Simulation summary

At the DFT-r2SCAN level, Ta2Be [I4/mcm, no. 140] shows a crystallographic density D_x of 13.92 g/cc, a decomposition energy ΔE_d (compound minus competing phases) of -16 meV atom⁻¹, an E_coh per atom of 6.76 eV/atom and a total DOS at the Fermi energy of 0.58 per eV per atom.
At the DFT-r2SCAN level, a (110)-oriented surface of Zr3Ru [I-42m, no. 121] shows a surface energy σ of 1.7 J/m2.
According to r²SCAN+rVV10, CsPt2Bi2 [C2/m, no. 12] has a charge-current spin polarization P_j (majority spin positive) of 0.00 %, a root mean square Fermi velocity of 6.12 10⁵ m/s, a min. plasma freq. over all directions of 0.85 eV, a ρ × λ of 25.0 10⁻¹⁶ Ω m², a ρ_0λ along the optimal transport axis of 15.1 10⁻¹⁶ Ω m² and a product of bulk resistivity and mean free path along the least favourable axis of 320.6 10⁻¹⁶ Ω m².
At the r²SCAN+rVV10 level, Cs3Bi [Fm-3m, no. 225] shows a net spin moment of 0.0 μ_B/atom.